Calculations on Zr on Y's site in cubic Y2O3 (Ia-3) (charge -1, on the Y site with 6 O at 2.25 to 2.33 Å) with r2SCAN (remark: such values missed their lab check, which had only other elements) yield an initial-state ΔBE(Y 3d) vs. defect-free crystal (single atom at r = 4.4 Å from defect center) of -0.32 eV.